Computed values

Within BEEF-vdW on rev-vdW-DF2 geometries, an ordered monolayer of the thiol C6H6S (R-SH → RS* + ½ H2, R = phenyl) on bare (100)-oriented TiC surface (packing density 3.57 molecules/nm², 1 per supercell) (remark: not checked against measurements) is found to have a ΔE$_{rxn}$ per molecule (vs uncoated surface + gas, negative if favourable) of -0.66 eV and a work function of the bare surface of 4.66 eV.

N$_{2}$H$_{4}$(ads) → 2 NH$_{2}$(ads) on Mo(321) with 6.3 preadsorbed I atoms per nm² (in-plane cell area 1.11 nm²) was studied in optB88-vdW//rev-vdW-DF2 (remark: the same calculation in rev-vdW-DF2 missed its lab check on clean surfaces' barriers; the barrier may be too high, as the path starts above the reactants' lowest state; any barrier to entering the layer is left out), where its E$_{TS}$ − E(gas-phase reactant) equals -0.64 eV.

Within HSE06 on r2SCAN geometries, an O atom (bonded to 2 Ga and 1 Zn; 2.67 Å from the defect) at an O vacancy with one H 4.0 Å away (charge +1; as H on metal; the missing O was bonded to 3 Ga; the metals nearest to the vacant site are Ga at 1.7 Å, Ga at 2.1 Å, Ga at 2.4 Å, Ga at 3.0 Å and Ga at 3.4 Å) in a-Ga-Zn-O (cation ratio Ga:Zn = 5:1) (remark: such values missed their lab check; a learned potential made the glass; includes a lasting rearrangement of the glass) is found to have a ¹⁷O NMR quadrupolar coupling parameter C_Q of -5.69 MHz.

Within HSE06 ΔSCF on r2SCAN+rVV10 geometries, a Cl atom (in Cl3Si; bonded to Si; one of 6 alike) of the adsorbed product of the step Si2Cl6 → SiCl3* + SiCl3* (SiCl3 = trichlorosilyl) on Ge(100)-p(2×2) (clean, buckled dimers) (coverage = 0.78/nm2) (remark: not checked against measurements; the product may have lower forms) is found to have a chemical shift ΔE$_{b}$ of the chlorine 2p3/2 binding energy relative to chlorine bonded to silicon in Si$_{2}$Cl$_{6}$ vapour of -2.20 eV.

Within RPBE//rev-vdW-DF2, the reaction NH$_{3}$* + I* → NH$_{2}$* + HI* on Al/Cu-terminated η2-CuAl(001) (axes b < c < a) (remark: not checked against measurements) is found to have a Δ$_{r}$E for separately adsorbed species of 1.44 eV.

Li on Zn's site next to W on In's site in InGaZnO4 (P2/m) (Ga and Zn ordered in rows, charge +1, spin 1/2, on the In site with 6 O at a mean 2.19 Å, about C1 symmetry, nucleus: Ga with 5 O at 1.84 to 2.11 Å, 3.6 Å from the atom with the most spin) was studied in DFT-HSE06 (remark: sensitive to the k-mesh; the isotropic part lacks core polarization), where its smallest-magnitude principal value of the ⁶⁹Ga hyperfine tensor equals 25.2 MHz, its ⁶⁹Ga principal hyperfine coupling constant (second largest in magnitude) equals 25.4 MHz and its principal value of A(⁶⁹Ga) with the greatest magnitude equals 29.7 MHz.

NbCl$_{5}$* → NbCl$_{4}$* + Cl* on Si-terminated NbSi$_{2}$(10$\bar{1}$2) with 7.8 Cl nm⁻² preadsorbed (in-plane cell area 1.53 nm²) was studied in r2SCAN+rVV10//rev-vdW-DF2 (remark: the same calculation in rev-vdW-DF2 missed its lab check on clean surfaces' barriers; the layer has a lower arrangement that the search missed; the saddle has no imaginary mode on a rigid slab; the surface itself rearranges; the layer rearranges into a higher form than its reference, and a lower one may exist), where its E$_{TS}$ − E(gas-phase reactant) equals 2.03 eV.

an α-In2Se3-type monolayer of Ga2SeTe2 (Se-Ga-Te-Ga-Te from the bottom) (relaxed from a polar start, fourfold metal below and sixfold above) was studied in DFT-PBEsol (remark: not checked against measurements; another form is lower than the polar one), where its lattice const. equals 3.937 angstrom.

Within ωB97M-V/SMD//B3LYP-D4, the aqueous reaction H2O2 + H8O6Si4 (SMILES O[Si]1(O)O[SiH2]O[SiH2]O[SiH2]O1) → Si(OH)2(OOH)(OSiH2OSiH2OSiH2OH) (undissociated molecules at 1 mol/L in pure water, no explicit solvent) (remark: checked against only a few measurements) is found to have a free-energy change ΔG from reactants to products at 25 °C of 51.2 kJ/mol and a Δ$_{r}$E (electronic) of 6.7 kJ/mol.

The band of the symmetric C-H stretch of CH3 bonded to Si (3 modes per cell) at the reacting site before the step O-SiMe3* + MgCp2 → O-Mg(C5H5)* + Si(C5H5)Me3 (earlier: SiMe3(NMe2) binds at O-H and loses NMe2 as HNMe2) on α-cristobalite SiO$_{2}$(101) with a single-silanol density of 4.9 nm⁻² (in-plane cell area of 1.6 nm²) was studied in rev-vdW-DF2 (remark: such values missed their lab check in r2SCAN+rVV10), where its mean harmonic wavenumber weighted by IR intensity equals 2931 cm-1.

Within LAK on r2SCAN geometries, an H atom (of a hydroxyl; nearest O at 0.973 and 1.98 Å; its O has Zn at 1.91 Å (which has 4 O), In at 2.18 Å (6 O)) at interstitial H (charge +1; as a hydroxyl; nearest metals Zn at 2.4 Å, Ga at 2.6 Å, In at 2.7 Å, Ga at 2.9 Å and Ga at 3.3 Å) in a-InGaZnO (In:Ga:Zn = 1:4:1) (remark: such values missed their lab check, which had only other elements; a learned potential made the glass) is found to have a C_Q(²H) of 0.271 MHz and an electric field gradient asymmetry parameter of 0.04.

Cl occupying the oxygen site in amorphous 1:3:2 In-Ga-Zn oxide (O site with Ga–O = 1.85 Å and In–O = 2.09, 2.09 Å before defect formation) was studied in DFT-HSE06 (remark: a learned potential made the glass; not checked against measurements; one site in one model), where its Fermi level, counted upwards from the conduction band minimum, at which the ion takes two electrons and parts into a neutral O vacancy and a distant ion (charge +1) equals 0.28 eV.